DFT results

In2Ga4As5Sb (P3m1), neutral In vacancy (next to 4 As), 36-atom cell by PBE (remark: doubtful: the moment doesn't fit the electron count, so bands are partly filled on this k-mesh) => calculated E$_{LUMO}$ − E$_{HOMO}$ 0.000 eV